| Formula | Space group | Case | Method | Remark | Result | measured |
|---|---|---|---|---|---|---|
| BaTa2O6 | Pbam | (110) surface, ending in half a plane of Ba over O, from the bulk band edges | DFT (r2SCAN) | - | EA 1.20 eV | - |
| rhombohedral LaFeO₃ | - | - | r2SCAN+U | - | net spin moment 0.00 Bohr magnetons per atom | LaFeO3 (orthorhombic perovskite, Pnma): saturation moment per atom = 0.0088 μB (single crystal, in a saturating field, weak ferromagnetic moment of canted antiferromagnet, bulk) |
| BiInTeS₂ | P2₁/m, monoclinic | vacancy on the S sublattice (V_S), 2e site, x = 0.9, y = 0.25, z = 0.57, in the growth limit that most favours the defect | r2SCAN+rVV10 with HSE06 band edges | further charges may be stable | charge-state +2 formation energy (EF at the VB maximum) -1.40 eV; charge-state 0 formation energy (EF at the VB maximum) 0.89 eV | - |
| zinc-blende CdTe | - | substitutional W impurity at the Cd site (W_Cd) | hybrid DFT (HSE06) | - | zero-phonon line (ZPL) for electron capture at q = +2 0.86 eV; Franck-Condon shift dFC for capture of an electron by a center of charge +2 0.30 eV; mean phonon energy ħω for electron capture at q = +2 15 meV; S (Huang–Rhys, lower bound) for e⁻ capture at q = +2 20.0; classical NMP barrier (e⁻ capture, initial charge state +2) 0.25 eV; Eem (radiative e⁻ capture, initial charge +2) 0.55 eV | - |
| β-CuI | P3̄m1, trigonal | - | r2SCAN+rVV10 | - | nearest-neighbour bond length d(Cu–I) 2.58 Å | - |
| CdZnGe₂P₄ | I4̄, tetragonal | substitutional Tm impurity at the Cd site (Tm_Cd) | r2SCAN with HSE06 band edges | - | number of unpaired non-4f electrons (q = +1) 0.00; number of unpaired non-4f electrons (q = 0) 1 | - |
| Sn₀.₂₅Cd₀.₇₅Se | P6₃mc, hexagonal | substitutionally disordered alloy | r2SCAN+rVV10 | The cell didn't keep the structure that is given, since its atoms moved up to 1.1 Å from their sites, so its values are those of a distorted form | heat of formation -0.59 eV atom⁻¹ | - |
| Sc₂BC₂(101) surface | I4/mmm, tetragonal | terminated by Sc over C | DFT (r2SCAN) | - | directionally averaged tensile surface stress 0.2 N/m | - |
| Cu2FeSnSe4 | I-42m | (101) surface, ending in Sn over Se and, on the other side, ending in Se over Cu | DFT (r2SCAN) | - | average surface energy 0.60 J m⁻²; tensile surface stress averaged over both faces and all in-plane directions 0.5 N/m | - |
| In₂AlAs₃ | I4̄m2, tetragonal | vacancy on the In sublattice (V_In), at the allowed chemical potentials that minimize its formation energy | r2SCAN+rVV10 with HSE06 band edges | further charges may be stable | defect formation energy with EF halfway between the VBM and CBM 2.24 eV | - |
| TeO₂ | C2/c, monoclinic | self-localized hole | r2SCAN+rVV10 | no self-trapped carrier was found | energy gain upon self-trapping 0.00 eV | - |
| LaCuO₂(101̄2) surface | P6₃/mmc, hexagonal | terminated by half a layer of O over half a layer of O and CuO, from the bulk band edges | hybrid DFT (HSE06) | - | EA 1.62 eV | - |
| Y2O2Te | I4/mmm | O on Te's site | r2SCAN with HSE06 band edges | - | (0/2+) transition level above the valence band 0.26 eV; (0/2+) transition level below the conduction band 1.39 eV | - |
| CaTa2O6 | Pnma | (201) surface, ending in 2 O over 2 O and Ca, from the bulk band edges | DFT (r2SCAN) | - | valence band maximum below the vacuum level 6.81 eV | - |
| Na₃Tm₂InSe₆ | C2/m, monoclinic | H interstitial (Hᵢ), at the allowed chemical potentials that minimize its formation energy | r2SCAN+rVV10 with HSE06 band edges | - | charge-state +1 formation energy (EF at the VB maximum) 0.41 eV; charge-state 0 formation energy (EF at the VB maximum) 2.14 eV; charge-state -1 formation energy (EF at the VB maximum) 3.65 eV | - |
| UAs₂(100) surface | P4/nmm, tetragonal | terminated by UAs₂ over UAs₂ | DFT (r2SCAN) | - | directionally averaged tensile surface stress 0.9 N/m | - |